DFT results

oxygen vacancy with incorporated sulfur near the interface of amorphous SiO₂ on amorphous InGaZnO₄, model 2, 1.3 Å into the amorphous InGaZnO4 from interface 2 | DFT-HSE06 (remark: one site in one model; a metastable level; the glass itself may hold the carrier; includes a wider rearrangement of the stack; an unsure charge correction; its depth differs with its charge; this method missed its lab check) | +4/+3 CTL referenced to the VBM of amorphous InGaZnO₄ 2.61 eV